DFT results

With r2SCAN+D3(BJ), we obtain for Ga2TeS (space group P63mc) (remark: without LO-TO splitting) an ω_max(Γ) of 314 cm^-1.
Calculations on Ta3 W2 Zr1 (space group P4/mmm) with HSE12 (remark: without LO-TO splitting) yield an ω_max(Γ) of 201 cm^-1.
Calculations on Ba2 O6 Pb1 Pt2 Sr1 (space group Cm) (+0.8% biaxial strain in the (010) plane) with r²SCAN (remark: without LO-TO splitting) yield an ω_max(Γ) of 593 cm^-1.
With SOGGA, we obtain for Ag1 Au1 Pt2 (space group P2/m) (+2% biaxial strain in the (001) plane) (remark: without LO-TO splitting) an ω_max(Γ) of 199 cm^-1.
Calculations on Mn3 N1 (space group P6322) with HSE (remark: not the ground state; doubtful; without LO-TO splitting) yield an ω_max(Γ) of 466 cm^-1.
Calculations on Hg2 Mg2 Te5 Zn1 (space group R3m) with r²SCAN (remark: without LO-TO splitting) yield an ω_max(Γ) of 273 cm^-1.
Calculations on Mo2 Si3 Ti1 (space group Amm2) (+1.5% uniaxial strain along [010], other dimensions held) with GGA-PBEsol (remark: without LO-TO splitting) yield an ω_max(Γ) of 391 cm^-1.
With GGA-PBEsol, we obtain for Be1 Ca1 Se2 (space group I-42d) (remark: without LO-TO splitting) an ω_max(Γ) of 504 cm^-1.
Calculations on Ba3Tl2O6 (space group I4/mmm) with GGA-PBEsol (remark: without LO-TO splitting) yield an ω_max(Γ) of 515 cm^-1.
With PET-OMAD-S (machine-learned potential), we obtain for RhCu7 (space group P4/mmm) (remark: without LO-TO splitting) an ω_max(Γ) of 253 cm^-1.
With rVV10, we obtain for SnMgSeTe (space group P63mc) (remark: without LO-TO splitting) an ω_max(Γ) of 267 cm^-1.
Calculations on Be1 Mg1 Te4 Zn2 (space group R3m) (-1.6% biaxial strain in the (10-10) plane) with r²SCAN (remark: without LO-TO splitting) yield an ω_max(Γ) of 478 cm^-1.
With PET-OMAD-S (machine-learned potential), we obtain for Mo7 Ta1 (space group Cmmm) (remark: without LO-TO splitting) an ω_max(Γ) of 253 cm^-1.
With r²SCAN, we obtain for Mo1 V1 (space group Cmmm) (remark: without LO-TO splitting) an ω_max(Γ) of 278 cm^-1.
Calculations on diindium pentatelluride (space group C2/m) (+0.75% uniaxial strain along [010]) with r2SCAN+D3(BJ) (remark: without LO-TO splitting) yield an ω_max(Γ) of 202 cm^-1.
Calculations on Na1 Sc1 Se1 Te1 (space group R3m) with PET-MAD-S 1.6+D3(BJ) (machine-learned potential) (remark: without LO-TO splitting) yield an ω_max(Γ) of 283 cm^-1.